Simulation summary

With r2SCAN, we obtain for Zn₅S₄Te [I4̄, no. 82] a reciprocal of the direction-averaged inverse hole effective mass of 0.382 m_0.
With HSE06, we obtain for CuAgCdSnSSe₃ [P1, no. 1] a reciprocal of the direction-averaged inverse hole effective mass of 0.264 m_0 and a mixing energy relative to Ag₂CdSnSSe₃ and Cu₂CdSnSSe₃ in the Cm structure of 1.039 meV/atom.
Calculations on Ag2AsPN4 [I-4] with r2SCAN+D3(BJ)-ATM (remark: doubtful) yield a reciprocal of the direction-averaged inverse hole effective mass of 1.500 m_0.
Calculations on AgInSiS₄ [I4̄, no. 82] with r2SCAN yield a reciprocal of the direction-averaged inverse hole effective mass of 1.091 m_0.
Calculations on Ba₃GeO [Imma, no. 74] with r2SCAN (remark: doubtful: the gap is so narrow that the bands may be inverted) yield a reciprocal of the direction-averaged inverse hole effective mass of 0.188 m_0.
Calculations on Sc₂B₂O₄SeS [Cm, no. 8] with LDA (remark: doubtful) yield a reciprocal of the direction-averaged inverse hole effective mass of 0.749 m_0.
Calculations on BaSiClF₅ [I4mm, no. 107] with AM05 (remark: doubtful) yield a reciprocal of the direction-averaged inverse hole effective mass of 5.023 m_0.
Calculations on PbWO₄ [Cmcm, no. 63] with PBEsol yield a reciprocal of the direction-averaged inverse hole effective mass of 0.882 m_0.
With SCAN, we obtain for half-Heusler TiIrAs [F-43m] a reciprocal of the direction-averaged inverse hole effective mass of 0.373 m_0.
With HSE06, we obtain for NaCuGaBO4 [I-4] (remark: doubtful) a reciprocal of the direction-averaged inverse hole effective mass of 5.204 m_0.
With PBEsol, we obtain for P₂Se₅ [Fdd2, no. 43] (remark: doubtful) a reciprocal of the direction-averaged inverse hole effective mass of 1.580 m_0.
With optB88-vdW, we obtain for RbGeSbBr6 [P312] (remark: doubtful: it relaxed to a cell whose proportions differ from the given one's by over 8%) a reciprocal of the direction-averaged inverse hole effective mass of 3.395 m_0, a Hill shear modulus of 4.42 GPa, a Young's modulus (Voigt–Reuss–Hill average) of 12.07 GPa, an elastic stiffness coefficient c11 of 26.73 GPa and an elastic stiffness coefficient c12 of 18.04 GPa.
With PBEsol, we obtain for Sr₂LuAsO₆ [Fm3̄m, no. 225] (remark: doubtful) a reciprocal of the direction-averaged inverse hole effective mass of 1.478 m_0.
With SG4, we obtain for BeZnS2 [P-4m2] a reciprocal of the direction-averaged inverse hole effective mass of 0.432 m_0, a Hill shear modulus of 45.46 GPa, a Young's modulus (Voigt–Reuss–Hill average) of 116.4 GPa, a total energy with respect to the I4̄2d structure of 20.24 meV/atom and a νH of 0.281.
With MS1, we obtain for MgTiRhTl [F4̄3m, no. 216] a reciprocal of the direction-averaged inverse hole effective mass of 0.759 m_0.
Calculations on MgZn₂Se₃ [P6₃mc, no. 186] with BLYP+SOC yield a reciprocal of the direction-averaged inverse hole effective mass of 0.309 m_0.
Calculations on BiSeI [P6₃mc, no. 186] with rVV10 yield a reciprocal of the direction-averaged inverse hole effective mass of 0.889 m_0, a Hill shear modulus of 11.98 GPa, a Young's modulus (Voigt–Reuss–Hill average) of 30.97 GPa, an elastic stiffness coefficient c11 of 49.99 GPa and an elastic stiffness coefficient c12 of 21.17 GPa.
Calculations on RbNaCdSe₂ [I4̄m2, no. 119] with r2SCAN yield a reciprocal of the direction-averaged inverse hole effective mass of 0.619 m_0.
With LDA, we obtain for Mg₄Zn₂Te₃S₃ [P1, no. 1] a reciprocal of the direction-averaged inverse hole effective mass of 0.500 m_0.
Calculations on In₂Sb₂SeSTe₄ [Cm, no. 8] with HSE06+D3(BJ) (remark: doubtful) yield a reciprocal of the direction-averaged inverse hole effective mass of 0.416 m_0.
With PBEsol, we obtain for Mg₂Cd₂Se₃Te [Pm, no. 6] a reciprocal of the direction-averaged inverse hole effective mass of 0.296 m_0, a Hill shear modulus of 13.93 GPa, a Young's modulus (Voigt–Reuss–Hill average) of 37.92 GPa, a νH of 0.361 and an isotropic aggregate VP of 3.724 km s⁻¹.
With r2SCAN+D3(BJ), we obtain for Sn₂SSe₃ [Pmn2₁, no. 31] (remark: doubtful) a reciprocal of the direction-averaged inverse hole effective mass of 0.486 m_0.
With SCAN+rVV10, we obtain for NaRbK₂OI₂ [I4mm, no. 107] (remark: doubtful) a reciprocal of the direction-averaged inverse hole effective mass of 1.669 m_0.
With PBEsol+D3, we obtain for K₅PS [P4/mmm, no. 123] (remark: doubtful) a reciprocal of the direction-averaged inverse hole effective mass of 0.627 m_0.
With AM05, we obtain for CsSnH [Ama2, no. 40] a reciprocal of the direction-averaged inverse hole effective mass of 1.859 m_0, a Hill shear modulus of 6.17 GPa, a Young's modulus (Voigt–Reuss–Hill average) of 15.64 GPa, a νH of 0.268 and an isotropic aggregate VP of 2.177 km s⁻¹.
With TASK, we obtain for HgZn₂Te₃ [C2, no. 5] a reciprocal of the direction-averaged inverse hole effective mass of 0.408 m_0.
Calculations on CsO₄I [I4₁/amd, no. 141] with SG4 yield a reciprocal of the direction-averaged inverse hole effective mass of 4.695 m_0 and a maximum phonon frequency at Γ (simulation cell) of 838.5 cm^-1.
Calculations on Ba₂SnS₃ [P3̄m1, no. 164] with mBJ yield a reciprocal of the direction-averaged inverse hole effective mass of 1.716 m_0.
With HSE06, we obtain for Ba₂TiGeO₆ [Fm3̄m, no. 225] (remark: doubtful) a reciprocal of the direction-averaged inverse hole effective mass of 1.071 m_0.
With r2SCAN, we obtain for GaAlSe₂ [Pnma, no. 62] (remark: doubtful) a reciprocal of the direction-averaged inverse hole effective mass of 0.791 m_0.
With rVV10, we obtain for Mg2PbI6 [C2/m] a reciprocal of the direction-averaged inverse hole effective mass of 0.885 m_0, a Hill shear modulus of 8.28 GPa, a Young's modulus (Voigt–Reuss–Hill average) of 21.55 GPa and a νH of 0.301.
Calculations on Mg₂Hg₂S₃Se [P3m1, no. 156] with HLE17 yield a reciprocal of the direction-averaged inverse hole effective mass of 0.450 m_0.